Calculated properties

The reaction SbH3(g) → SbH2* + H* (dissociative adsorption) at neighbouring atoms of two dimers in one row (bare Si and bare Si) on adsorbate-free Si(001)-(2×1) (cell cross-section 2.36 nm² parallel to the surface) was studied in HSE06-D3(BJ)//r2SCAN+rVV10 (remark: not checked against measurements), where its energy of adsorption before reaction, with negative values for bound states equals -0.78 eV.
Within RPBE, WSi$_2$ (I4/mmm) (C11b-type, stress-relaxed [001] tensile test, constant hydrostatic P = 8 GPa, stress and strain referenced to the unstretched crystal at P) is found to have a true stress σ at a tensile strain of 1% of 5.23 GPa, a true stress σ at a tensile strain of 2.5% of 12.2 GPa, a true stress σ at a tensile strain of 5% of 21.6 GPa and a true stress σ at a tensile strain of 7.5% of 28.9 GPa.
Within r2SCAN on HSE06 geometries, N in an interstitial position in α-Al$_2$O$_3$ (R$\bar{3}$c) (charge +1, spin 1, about C1 symmetry, nucleus: N with 1 O at 1.26 Å and 2 Al at 1.90 to 2.15 Å, part of the defect and with the most spin) (remark: a lower, rearranged state exists; the ground state is unsure; in a test radical the isotropic part was over 25% off the all-electron value) is found to have an isotropic part of the nitrogen-14 hyperfine tensor of 34.0 MHz and an axial part b of the ¹⁴N hyperfine interaction (A∥ = a$_{iso}$ + 2b) of -17.6 MHz.
HF$_2$⁻-induced splitting of In(OH)$_2$(H$_2$O)-PH$_2$ (InP model cluster) at its In–P bond under aqueous conditions (3 additional explicit H₂O, etchant at 1 mol L⁻¹, path starting with binding of the new group at the metal center) was studied in PBE0-D3(BJ)/SMD//B3LYP-D4 (remark: this method missed its lab check; includes the metal's uptake of water; the metal may hold too few waters), where its G$_{rel}$ of the product complex (25 °C, reference: infinitely separated reactants) equals 13.7 kJ mol⁻¹.
F occupying the oxygen site in amorphous 2:1:3 In-Ga-Zn oxide (at an O site originally bonded to In at 2.05 Å, Zn at 2.16 Å, In at 2.28 Å, In at 2.29 Å, Fermi level at the conduction band minimum, against ½F2 and ½O2) was studied in DFT (r2SCAN) (remark: a learned potential made the glass; not checked against measurements; one site in one model), where its E$_{form}$, charge state +1 equals -1.57 eV.
Within rev-vdW-DF2//r2SCAN+rVV10, the reaction NH3(g) → NH2* + H* (dissociative adsorption) at the two atoms of one dimer (bare Ge and bare Ge) on adsorbate-free Si(001)-(2×1) (cell cross-section 2.36 nm² parallel to the surface) (remark: r2SCAN+rVV10 missed its lab check on barriers; the adsorbed state is at another site) is found to have an activation energy from the adsorbed state of 1.70 eV.
the reaction HCN* → CH* + N* on Ru(0001) precovered with 5.9 N per nm² (1.02 nm² cell) was studied in r2SCAN+rVV10//rev-vdW-DF2 (remark: not checked against measurements), where its reaction energy at infinite separation of the adsorbed species equals -0.33 eV.
Within DFT (r2SCAN), an O atom (bonded to 1 In, 1 Ga and 1 Zn; 2.82 Å from the defect) at an O vacancy holding two H (charge +2; as one H on metal and a hydroxyl; the missing O was bonded to 1 In, 1 Ga and 2 Zn; nearest metals Ga at 1.8 Å, Zn at 2.1 Å, In at 2.5 Å, Zn at 2.9 Å and Zn at 3.5 Å) in amorphous In-Ga-Zn oxide (In:Ga:Zn = 4:2:3) (remark: not checked against measurements; a learned potential made the glass; without the cell's charged background, about 0.2 eV higher per unit of positive charge; with the core hole its sign may differ) is found to have a ΔE$_B$(O 1s, initial state) with respect to the pristine-film O average of 0.60 eV and an initial-state O 1s core-level shift (CLS) from the same atom's binding energy in the pristine structure of 0.16 eV.
The initial uptake of MoCl5 after the inhibitor 3-hexyne (100 Pa; a layer with a one-molecule gap in each cell wherever it stays) on bare Co(0001) versus amorphous SiO2 with 4.1 OH per nm² (precursor at 10 Pa) was studied in transition-state theory on optB88-vdW//r2SCAN+rVV10 (no better than guessing on published processes) (remark: r2SCAN+rVV10 missed its lab check on sticking probabilities; first steps on ideal surfaces, not a film's selectivity; one patch of a glass that a learned potential made; the limits are for a further step that takes 1 s or no time; the slab has a lower form; this approach missed its lab check on selectivity; uptake on Co(0001) may be too high; uptake on SiO2 may be too low), where its lower bound on the uptake rate on Co(0001) relative to that on SiO$_2$ at 550 °C, as log10 equals -3.0 and its upper limit of the common logarithm of the uptake rate on Co(0001) divided by that on SiO$_2$, 550 °C equals 1.0.
Within HSE06 on r2SCAN geometries, a Zn atom (neighbours O at 1.97, 2.01, 2.03 and 2.18 Å; nearest metal Ga at 2.98 Å; 2.59 Å from the defect) at interstitial H (charge 0; as H on metal; nearest metals Ga at 1.9 Å, Zn at 2.6 Å, Ga at 2.7 Å, Ga at 2.8 Å and In at 2.9 Å) in amorphous oxide with a metal composition of In:Ga:Zn = 2:1:1 (remark: a learned potential made the glass; the isotropic part lacks core polarization; this form is never the stable one in HSE06) is found to have an a$_{iso}$(⁶⁷Zn) of -9.2 MHz, a ⁶⁷Zn hyperfine principal value (smallest in magnitude) of -8.9 MHz, an intermediate-magnitude principal component of the zinc-67 hyperfine interaction of -9.3 MHz and a zinc-67 principal hyperfine parameter A of largest magnitude of -9.4 MHz.
Within ωB97M-V/C-PCM//B3LYP-D4, the transformation of Sn(OH)$_2$(CH$_3$)(OSn(OH)$_3$) into Sn(OH)$_3$(CH$_3$) and SnCl(OH)$_3$ by reaction with HCl under aqueous conditions (undissociated species, c = 1 mol/L, pure H2O as implicit solvent only) (remark: checked against only a few measurements) is found to have a G(products) − G(reactants) at 25 °C of -52.4 kJ mol⁻¹.
A Ga atom (bonded to 4 O at 1.80 to 1.88 Å) (the higher in coupling of 2 such) in amorphous oxide with a metal composition of In:Ga:Zn = 2:2:1 (pristine, quenched model 6) was studied in LAK on r2SCAN geometries (remark: such values missed their lab check; a learned potential made the glass), where its ⁷¹Ga quadrupolar coupling constant C_Q equals 19.2 MHz.